Calculated properties

formula	space group	method	heat of formation [eV atom⁻¹]
LiSrIrH6	F-43m	r2SCAN	-0.63
CsLaPdO3	C2/m	r2SCAN	-2.16